- Ta2HfC (space group Cmmm): MACE-MPA-0 (machine-learned potential) atomic volume 16 A^3/atom